Relaxed structures from a DFT study of Sc on Ga's site next to Sc on Ga's site in GaN (P63mc)

They can include metastable forms, forms that only their symmetry keeps from distorting, and reference structures, such as a clean host or a free molecule. Many lattices were held, and may come from another functional. Learned potentials proposed many of the starting structures, and made any amorphous part.

A supercell with the defect (76 Ga, 78 N and 2 Sc atoms), relaxed in r2SCAN:
156
Lattice="11.1438 -2.7574 5.1846 -1.592 -8.2721 10.3692 6.3679 -5.5148 -10.3692" pbc="T T T"
N 7.96 -6.557 -8.452
Ga 6.351 -7.385 -7.783
N 6.362 -7.352 -5.828
N 9.54 -7.358 -5.825
N 12.698 -7.358 -5.829
N 4.766 -4.599 -5.817
Ga 6.372 -9.19 -5.192
Ga 4.772 -6.436 -5.183
Ga 7.953 -6.446 -5.163
Ga 11.124 -6.434 -5.184
N 6.381 -9.182 -3.245
N 9.556 -9.191 -3.234
N 12.732 -9.192 -3.234
N 15.913 -9.195 -3.234
N 4.777 -6.435 -3.231
N 7.958 -6.44 -3.217
N 11.13 -6.432 -3.232
N 3.183 -3.682 -3.233
N 6.359 -3.673 -3.22
Ga 4.78 -10.068 -2.614
Ga 7.964 -10.105 -2.599
Ga 11.144 -10.112 -2.593
Ga 14.321 -10.114 -2.594
Ga 9.547 -7.356 -2.587
Ga 12.715 -7.355 -2.592
Ga 15.877 -7.351 -2.585
Ga 6.367 -7.35 -2.587
Ga 4.774 -4.598 -2.59
Ga 7.957 -4.594 -2.6
N 4.774 -9.97 -0.682
N 3.211 -1.869 -0.65
N 6.475 -12.927 -0.636
N 7.965 -10.099 -0.648
N 11.147 -10.11 -0.64
N 14.326 -10.109 -0.643
N 12.732 -7.353 -0.64
N 3.168 -7.32 -0.641
N 6.382 -7.328 -0.637
N 9.556 -7.349 -0.637
N 4.784 -4.602 -0.639
N 7.964 -4.589 -0.645
N 11.149 -4.596 -0.638
Sc 4.746 -11.933 -0.087
Ga 8.026 -11.94 -0.017
Ga 11.166 -11.947 0.001
Ga 14.33 -11.946 -0.007
Ga 6.384 -9.156 -0.002
Ga 9.559 -9.185 0.001
Ga 12.736 -9.188 0
Ga 4.778 -6.434 0.001
Ga 7.968 -6.421 0
Ga 11.145 -6.433 0.002
Ga 14.321 -6.435 0.001
Ga 3.193 -3.694 0
Ga 6.372 -3.679 -0.003
Ga 9.554 -3.68 -0.009
Ga 1.616 -0.977 -0.018
N 8.069 -11.891 1.918
N 14.326 -11.937 1.941
N 9.548 -3.69 1.939
N 9.546 -14.705 1.952
N 4.684 -11.899 1.971
N 11.175 -11.943 1.953
N 3.166 -9.168 1.953
N 6.371 -9.194 1.954
N 9.569 -9.169 1.952
N 12.737 -9.184 1.951
N 1.581 -6.432 1.956
N 4.779 -6.444 1.954
N 7.961 -6.435 1.953
N 11.147 -6.428 1.952
N 3.195 -3.707 1.952
N 6.369 -3.679 1.951
Sc 6.382 -12.876 2.572
Ga 9.592 -12.861 2.593
Ga 12.75 -12.866 2.594
Ga 4.754 -10.08 2.601
Ga 7.986 -10.085 2.59
Ga 11.149 -10.105 2.592
Ga 14.324 -10.101 2.591
Ga 6.371 -7.356 2.593
Ga 3.174 -7.34 2.595
Ga 9.557 -7.34 2.594
Ga 12.734 -7.349 2.594
Ga 1.588 -4.597 2.591
Ga 4.784 -4.61 2.592
Ga 7.956 -4.601 2.592
Ga 11.141 -4.594 2.586
Ga 3.194 -1.877 2.59
Ga 6.36 -1.841 2.588
N 14.201 -15.692 4.501
N 9.553 -12.866 4.548
N 12.738 -12.867 4.549
N 1.592 -10.111 4.544
N 7.96 -10.11 4.546
N 11.14 -10.109 4.546
N 3.181 -7.35 4.546
N 6.363 -7.363 4.546
N 9.548 -7.356 4.546
N 12.73 -7.344 4.547
N 1.593 -4.595 4.543
N 4.772 -4.602 4.544
N 7.938 -4.622 4.544
N 11.132 -4.599 4.537
N 6.369 -12.869 4.638
N 4.772 -10.105 4.554
Ga 12.687 -14.713 5.182
Ga 4.763 -11.945 5.199
Ga 7.968 -11.942 5.211
Ga 11.144 -11.946 5.189
Ga 14.312 -11.906 5.184
Ga 3.18 -9.188 5.186
Ga 6.367 -9.196 5.19
Ga 9.55 -9.192 5.189
Ga 12.723 -9.178 5.187
Ga 1.592 -6.431 5.184
Ga 4.776 -6.438 5.182
Ga 7.951 -6.449 5.188
Ga 11.136 -6.437 5.186
Ga 3.185 -3.681 5.183
Ga 6.359 -3.682 5.182
Ga 9.522 -3.706 5.179
N 12.702 -14.704 7.135
N 11.139 -11.945 7.141
N 3.185 -9.191 7.135
N 6.369 -9.195 7.143
N 9.547 -9.198 7.142
N 11.127 -6.459 7.138
N 1.603 -6.43 7.135
N 4.782 -6.434 7.132
N 7.959 -6.439 7.141
N 7.965 -11.943 7.158
Ga 9.552 -12.869 7.781
Ga 12.729 -12.865 7.774
Ga 1.601 -10.119 7.772
Ga 4.774 -10.11 7.78
Ga 7.96 -10.109 7.79
Ga 11.138 -10.11 7.784
Ga 0.033 -7.369 7.779
Ga 3.196 -7.354 7.77
Ga 6.368 -7.356 7.775
Ga 9.543 -7.366 7.785
N 4.781 -10.112 9.731
N 7.966 -10.105 9.746
N 11.141 -10.109 9.742
N 3.227 -7.36 9.718
N 6.38 -7.353 9.724
N 9.554 -7.359 9.741
Ga 11.146 -11.952 10.37
Ga 3.189 -9.194 10.366
Ga 6.365 -9.187 10.364
Ga 9.554 -9.192 10.396
N 11.149 -11.956 12.321
N 6.354 -9.185 12.311
N 9.554 -9.192 12.375
Ga 7.923 -10.131 12.938
